Calculated properties

[DFT (r2SCAN)] V_O in low-density a-InGaZnO4 (5.53 g/cm³), EF at CBM, ½O2 as reference state, 168-atom structure no. 6 (remark: a learned potential made the glass; not checked against measurements): E_form,min + E_mig (long-range), charge +2 = 3.45 eV